Simulation summary

## ordered Hf0.5Zr0.5O2 (Pc), gallium atom occupying a hafnium lattice site next to a carbon atom occupying an oxygen lattice site, polar orthorhombic phase, Hf and Zr in alternate (001) planes, charge 0, spin 1/2, on the O site with 2 Hf and 1 Zr at a mean 2.11 Å, about C1 symmetry, nucleus: Zr with 7 O at 2.08 to 2.24 Å, 3.1 Å from the atom with the most spin
r²SCAN on HSE06 geometries results
remark: this charge is never the stable one; the isotropic part lacks core polarization; in a test radical the isotropic part was over 25% off the all-electron value
b(⁹¹Zr) (axial hf coupling, A∥ = a + 2b): -1.64 MHz

## Al(CH3)3_ads on platinum (111)
detailed balance with unit sticking on RPBE//rev-vdW-DF2 results
remark: the same calculation in rev-vdW-DF2 missed its lab check on binding energies; a bond is so stretched that an adsorbate may be little more than its pieces
log10(kd/s⁻¹) for desorption at 200 °C: 5.5
log10(kd/s⁻¹) for desorption at 300 °C: 7.7
log10(kd/s⁻¹) for desorption at 400 °C: 9.3

## Zr4Al3 (P6/mmm), antisite disorder, long-range order parameter 0.75, where 1 is ordered and 0 random
LDA on PBEsol geometries results
density of states at the Fermi level: 0.76 states/(eV atom)
energy per atom relative to the perfect crystal: 0.137 eV per atom

## amorphous In-Ga mixed oxide with a molar In-to-Ga ratio of 2:1, O atom (bonded to 3 In and 1 Ga; 2.70 Å from the defect) at an O vacancy holding one H (charge +1; as H on metal; the missing O was bonded to 1 In and 2 Ga; nearest metals Ga at 1.8 Å, Ga at 2.0 Å, In at 2.6 Å, In at 3.3 Å and In at 3.3 Å)
DFT (r2SCAN) results
remark: such values missed their lab check; a learned potential made the glass
¹⁷O quadrupolar coupling constant C_Q: -1.65 MHz
electric field gradient asymmetry parameter: 0.53

## TiN (Fm-3m), random substitution of titanium by ruthenium, 6% of Ti sites, equivalent to 2.9 per 100 total lattice sites, no thermal vibrations, isotropic average
r²SCAN + Kubo-Greenwood on PBEsol geometries results
ρ_res: 35.2 uOhm cm
specific residual resistivity of the defects ρ0/c: 12 μΩ cm per % of sites

## (10-10) surface of β-Si3N4 bearing 4.5 NH2 and 4.5 NH per nm², after 3.0 NH2 per nm² were replaced by Br, lateral cell area of 1.32 nm²
r²SCAN+rVV10 results
shift of the vacuum level from the unmodified surface, relative to the potential deep in the slab: 1.14 eV

## hydroxylated monoclinic ZrO2(-111) surface (4.5 bridging OH/nm²), C atom (in C16H41HfN4; bonded to 2 H, N and C; one of 8 alike) of reacted Hf(NEt2)4 (turned into C16H41HfN4 (with H from the slab, on O)), at a coverage of 0.56/nm²
r²SCAN ΔSCF on r²SCAN+rVV10 geometries results
remark: not checked against measurements; other products may be lower
core-level C 1s binding-energy shift (relative to C bonded to 2 H, N and C in gaseous Hf(NEt2)4, a mean over 8 such atoms): -0.37 eV
initial-state part of the C 1s shift (relative to C bonded to 2 H, N and C in gaseous Hf(NEt2)4, a mean over 8 such atoms): 0.26 eV
final-state (screening) part of the C 1s shift (relative to C bonded to 2 H, N and C in gaseous Hf(NEt2)4, a mean over 8 such atoms): -0.63 eV

## α-cristobalite SiO2(101) with 4.9 single silanols per nm², reaction Zn-O-H* + ZnEt2 → Zn-O-ZnEt* + C2H6 (next cycle's ligand exchange; following O-H* + ZnMe2 → O-ZnMe* + CH4 and then O-ZnMe* + H2O → O-Zn(OH)* + CH4; the grafted Zn is bonded to one O and one OH of the surface), 1.63 nm² cell
transition-state theory on HSE06-D3(BJ)//r²SCAN+rVV10 with a ωB97M-V cluster correction results
remark: r2SCAN+rVV10 missed its lab check on barriers; a barrierless path may exist; the reference surface relaxed to a lower form
common logarithm of the reaction rate in s⁻¹ per open site under 1 Torr of reactant gas at 100 °C: -7.2
common logarithm of the reaction rate in s⁻¹ per open site under 1 Torr of reactant gas at 200 °C: -5.5
common logarithm of the reaction rate in s⁻¹ per open site under 1 Torr of reactant gas at 300 °C: -4.4
common logarithm of the reaction rate in s⁻¹ per open site under 1 Torr of reactant gas at 400 °C: -3.6
log_10 k(100 °C) for barrier crossing by the adsorbed reactant (k in s⁻¹): -3.5
log_10 k(200 °C) for barrier crossing by the adsorbed reactant (k in s⁻¹): 0.0

## monoclinic HfO2 (P21/c), Mg on Hf's site next to W on Hf's site, charge -2, spin 1, about C1 symmetry, nucleus: Mg with 6 O at 2.03 to 2.25 Å, part of the defect, 3.16 Å from the atom with the most spin
DD-PBE0 on HSE06 geometries results
²⁵Mg nuclear quadrupole coupling constant: 3.69 MHz
net spin within the atom's Voronoi cell: 0.002 electrons

## A-type La2O3, oxygen self-interstitial next to a germanium atom occupying a lanthanum lattice site, charge +2, spin 1/2, about C1 symmetry, nucleus: Ge with 4 O at 1.76 to 1.81 Å, part of the defect, 2.79 Å from the atom with the most spin
hybrid DFT (HSE06) results
remark: the isotropic part lacks core polarization
principal HFCC A(⁷³Ge), smallest in magnitude: 1.49 MHz
⁷³Ge hyperfine principal value A2 (ordered by magnitude): 1.56 MHz
largest-magnitude principal value of the ⁷³Ge hyperfine tensor: 1.62 MHz

## HfSiO4 (I41/amd), manganese atom occupying a hafnium lattice site, charge 0, spin 3/2, about C2v symmetry, nucleus: Mn with 6 O at 1.91 to 2.11 Å, part of the defect and with the most spin
r²SCAN on HSE06 geometries results
remark: not checked against measurements
manganese-55 quadrupolar coupling constant: -35.3 MHz

## cubic ZnSe, gold atom occupying a zinc lattice site, μ_tot(q = 0) = 1 μB, μ_tot(q = -1) = 0 μB
HISS + one-dimensional multiphonon theory with HSE06 coupling results
remark: from an extrapolated curve; other routes probably dominate; such values missed their lab check badly, and real capture can be far faster
direct non-radiative multiphonon capture cross-section for holes at 300 K, defect initially in charge state -1: 9.1e-19 cm²